- BaCaSr2Zn2Bi4 (Cm, monoclinic): WC (remark: doubtful: it includes the strain energy of another functional's geometry) mixing energy relative to BaSrZnBi2 and CaSrZnBi2 in the Cmc21 structure 2.697 meV atom⁻¹